Simulation summary

| Compound | Case | Theory | Calculated VBM–CBM gap [eV] |
|---|---|---|---|
| InTe | atomically thin sheet | HSE06@PBE | 2.31 |
| MoW3Se8 | sheet | HSE06@PBE | 1.96 |